DFT results

formula	symmetry	method	remark	result
C2H10As2N2O4	C2/c, no. 15	hybrid DFT (HSE06)	-	calculated direct gap Eg^dir 4.83 eV; calculated electronic band gap Eg with SOC included 4.76 eV
Pa2O4Te	R-3m, no. 166	DFT (r2SCAN)	-	calculated direct gap Eg^dir 0.23 eV; calculated electronic band gap Eg with SOC included 0.00 eV
Ca3PBr3	I4_132, no. 214	r2SCAN+rVV10	-	calculated direct gap Eg^dir 2.37 eV
BaHo2PdO5	P4/mbm, no. 127	hybrid DFT (HSE06)	4f levels left out	calculated direct gap Eg^dir 4.00 eV